Computed values

Compound	Space group	Case	Theory	Remark	Result	expt.
TaN	#194	(10-10) face, d_slab = 10.0 Å	DFT (PBE)	-	workfunction 4.33 eV	TaN (phase not stated): work function = 4.3 eV (film, approximate, gate metal)
ordered Mg0.5Zn0.5O	#156	copper replacing zinc (site 1 of 2), substitution level 1/8	MACE-MPA-0 (machine-learned potential)	-	energy of substitution 2.14 eV	-
1T-PdTe2	-	(10-10) face, d_slab = 7.0 Å	r2SCAN+rVV10	-	density of states within about 0.2 eV of the Fermi energy 0.223 states/eV per atom	-
TaAsO5	#62	-	revTPSS	-	calculated widest gap in the density of states around E_F 3.145 eV; calculated HOMO-LUMO gap 3.145 eV	-
FeW	Pm-3m	-	DFT (PBEsol)	-	net magnetic moment μ 0.87 μB/atom	-
ordered In0.75Ga0.25As	#215	iron replacing gallium, substitution level 1/4	DFT (PBE)	doubtful: the moment doesn't fit the electron count, so bands are partly filled on this k-mesh	total spin magnetic moment of the cell 4.776 μ_B; largest local magnetic moment (spin contribution) 3.252 μ_B	-
SnPtS4	#10	two-dimensional (2D) nanosheet, 3-layer stack	r2SCAN+rVV10+SOC	-	conduction band minimum below the vacuum level 4.98 eV	-
SnGe4Si	#156	nitrogen replacing germanium (site 7 of 8), substitution level 1/24	DFT (PBE)	-	calculated HOMO-LUMO gap 0.000 eV	-
TiCoSi	#157	neutral cobalt vacancy, 27 atoms per supercell	DFT (PBEsol)	-	average displacement of first-nearest-neighbor atoms away from the defect site 0.001 angstrom; largest displacement of a host atom 0.110 angstrom	-
BiSbSeTe2	#160	two-dimensional (2D) nanosheet, 3-layer stack	rev-vdW-DF2	doubtful	E_vac − E_VBM 4.96 eV	-
Zr2TiN3	#164	(10-10) face, d_slab = 10.9 Å	SevenNet-l3i5 (machine-learned potential)	-	surface energy γ 2.21 J/m2	-
La2AsN	P4/mmm	-	DFT (PBE)	-	D_calc 6.163 g/cm^3; average distance from each atom to its closest neighbor 2.907 angstrom; mean nearest-neighbour (NN) distance of nitrogen for a coordination number of 6 2.912 angstrom; mean nearest-neighbour (NN) distance of arsenic for a coordination number of 6 2.912 angstrom	-
TiC	#194	(10-10) face, d_slab = 12.4 Å	vdW-DF-cx	-	workfunction 3.47 eV	TiC (Fm-3m): work function = 3.5 eV
GeTiO3	-	aluminum replacing germanium in a sheet, substitution level 1/6	DFT (PBE)	-	total spin magnetic moment of the cell 1 μ_B; largest local magnetic moment (spin contribution) 0.184 μ_B	-
β-Nb2N	-	-	revPBE	-	density of states within about 0.2 eV of the Fermi energy 0.387 states/eV per atom	-
ordered Mg0.25Zn0.75Te	#215	-	PBE+D3	-	electron band mass 0.11 m_0	-